DFT results

According to hybrid DFT (HSE06), the (10-11) mu-Ta7Ni6 surface (12.5 Å film) has an E_vac − E_F of 4.3 eV.

According to rMGGAC, the (110) Al2 Pd1 surface (space group #225) (10.4 Å film) has an E_vac − E_F of 4.5 eV.

At the DFT (r2SCAN) level, the (0001) Ca3 Sn1 surface (space group #194) (8.3 Å film) (remark: doubtful) shows an E_vac − E_F of 3.0 eV.

At the DFT (r2SCAN) level, the (10-10) Ca2 Hf1 Ir3 surface (space group #194) (14.7 Å film) shows an E_vac − E_F of 3.2 eV.

According to DFT (r2SCAN), the (11-20) Ba1 S3 Sc2 surface (space group #164) (9.5 Å film) has an E_vac − E_F of 2.1 eV.

At the hybrid DFT (HSE06) level, a (100) film of TiWCu (about 8 Å thick (on the ordered crystal's own axes), with Ni for the outermost Cu) shows an E_vac − E_F of 3.8 eV.

At the DFT (PBEsol) level, the (100) surface of ZrIrP (space group Pnma) (9.7 Å film) shows an E_vac − E_F of 4.6 eV.

At the DFT (r2SCAN) level, a (111) film of Nb (about 11 Å thick, with Ti for the outermost Nb) shows an E_vac − E_F of 3.8 eV.

At the r2SCAN+SOC level, the (110) Mg4 Rh5 Sc1 surface (space group #123) (4.4 Å film) shows an E_vac − E_F of 3.9 eV.

At the DFT (LDA) level, the (010) Al2 C4 Ta1 Ti1 surface (space group #12) (4.6 Å film) shows an E_vac − E_F of 4.8 eV.

According to r2SCAN+SOC, the (100) surface of RhPt (space group P4/nmm) (10.9 Å film) has an E_vac − E_F of 4.9 eV.

According to rMS-RPBEl, a (001) film of Ag8 Au2 Zn1 (about 12 Å thick (on the ordered crystal's own axes)) has an E_vac − E_F of 4.1 eV.

At the DFT (r2SCAN) level, P substituting for Se in a sheet of Nb2WS4Se2 (1 in 8) (remark: doubtful) shows an E_vac − E_F of 6.1 eV.

At the DFT (r2SCAN) level, the (001) Mg1 Zr1 surface (space group #129) (9.5 Å film) shows an E_vac − E_F of 3.4 eV.

According to DFT (PBEsol), a (110) film of Al1 Pd1 (about 10 Å thick, with In for the outermost Al) has an E_vac − E_F of 4.5 eV.

According to DFT (PBEsol), the (001) Hf2 N2 Ti1 surface (space group #12) (11.3 Å film) has an E_vac − E_F of 3.1 eV.

At the r2SCAN+rVV10 level, the (10-11) Ni2 Pt1 Sn4 surface (space group #166) (10.7 Å film) shows an E_vac − E_F of 4.6 eV.

At the HSE12 level, a (010) film of In1 Ti4 (about 8 Å thick ({001} on the underlying tetragonal axes), with Tl for the outermost In) (remark: doubtful) shows an E_vac − E_F of 3.9 eV.

At the DFT (LDA) level, a sheet of Ni5 Se2 Sn1 (space group #139) (1 layer) shows an E_vac − E_F of 4.9 eV.

At the DFT (PBEsol) level, the (110) Ba1 Ga2 Ge2 surface (space group #63) (12.2 Å film) shows an E_vac − E_F of 3.1 eV.

At the DFT (r2SCAN) level, the (001) Fe1 Ni1 Pt1 surface (space group #5) (10.6 Å film) shows an E_vac − E_F of 5.1 eV.

At the DFT (LDA) level, the (10-10) In2 La3 Zn1 surface (space group #164) (9.4 Å film) shows an E_vac − E_F of 3.4 eV.

At the WC level, the (110) surface of Hf3Pd5 (space group P4/mmm) (7.2 Å film) shows an E_vac − E_F of 4.0 eV.

At the DFT (r2SCAN) level, the (010) Fe3 Si4 surface (space group #12) (9.0 Å film) shows an E_vac − E_F of 4.6 eV.